DFT results

r²SCAN gives gallium-site germanium in monoclinic Ga₂O₃ (Ga_tet site, +1 charge state) an on-site force constant of Ge (softest direction) of 31.3 eV/Å², an on-site force constant of Ge (intermediate direction) of 38.8 eV/Å² and an on-site force constant of Ge (stiffest direction) of 40.3 eV/Å². detailed balance with unit sticking on RPBE//rev-vdW-DF2 predicts that atomic I on Ir(111) (remark: the same calculation in rev-vdW-DF2 missed its lab check on binding energies) has a log10 of the desorption rate constant in s⁻¹ (200 °C) of -10.6, a log10 of the desorption rate constant in s⁻¹ (300 °C) of -6.3 and a log10 of the desorption rate constant in s⁻¹ (400 °C) of -3.2. ωB97M-V//PBE0-D3(BJ) predicts that gaseous ReI5 has an energy of the broken-symmetry singlet relative to the triplet of 30.5 kJ/mol. r2SCAN-D4//ωB97X-D3(BJ) predicts that the gas-phase dissociative electron attachment e⁻ + TiF2(NMe2)2 → TiF2(NMe2) + NMe2⁻ (remark: not checked against measurements) has a thermochemical threshold energy at 0 K of 2.78 eV. ωB97M-V//ωB97X-D3(BJ) gives gaseous GeHMe3 (name: trimethylgermane) a change in the cation's energy on relaxing from the neutral's geometry of -1.05 eV. PBEsol on HSE06 geometries predicts that a hydrogen interstitial defect neighboring silicon-site carbon in zinc-blende SiGe (an ordered alloy, charge 0, spin 1/2, about C3v symmetry, nucleus: Ge with 4 Si at 2.39 to 2.40 Å, 3.65 Å from the atom with the most spin, mean of 3 alike) has a net spin on the atom (in its Voronoi cell) of 0.032 electrons. r²SCAN predicts that the deformation-type intrinsic stacking fault (I2) on (0001) in hexagonal GaN (space group P6₃mc) (ε_⊥ = +3% (tension positive), energies as enthalpies at the resulting constant normal stress) (remark: not checked against measurements) has a fault energy of 43.6 mJ/m². optB88-vdW on rev-vdW-DF2 geometries gives an ordered monolayer of the thiol C2H6S (R-SH → RS* + ½ H2, R = ethyl) on clean Cu(111) (1-molecule cell, 4.55 molecules/nm²) (remark: not checked against measurements; noisy by about 0.05 eV) a work function of the uncoated surface of 5.10 eV. r2SCAN+rVV10 predicts that the reaction H2S(g) → S(surface) + H2(g) on S adsorbed on clean Mo(110), coverage 10.7 nm⁻² (lateral cell area of 0.84 nm²) (remark: this method missed its lab check) has a mean reaction energy (from zero up to this coverage) of -2.41 eV. scalar-relativistic MP2 gives a neutral Cr atom interacting with a neutral Fe atom in vacuum (lowest-energy state found, separate α and β spatial orbitals) (remark: less sure, as one determinant describes the pair poorly; unlike r2SCAN's) a net number of unpaired spins (1.4 Å apart) of 0.00 and a net number of unpaired spins (1.6 Å apart) of 4. ωB97M-V//ωB97X-D3(BJ) gives gaseous MoCl4 (name: molybdenum tetrachloride) a Mo 4d share of the orbital emptied by vertical ionization of 59 %, a Cl 3p share of the orbital emptied by vertical ionization of 38 % and a root-mean-square radius of the orbital emptied by vertical ionization of 1.7 Å. r2SCAN-D4//ωB97X-D3(BJ) gives the reactant complex of the gas-phase reaction Ru(C2H5)Cp(CO)2 + SiCl(OSiH3)3 → RuCpCl(CO)2 + Si(OSiH3)3(CH2CH3) (singlet; second reactant: a molecular model of a chloride; surface modeled: silica) (remark: not checked against measurements) an enthalpy at 298 K relative to the separated reactants of -21.2 kJ/mol.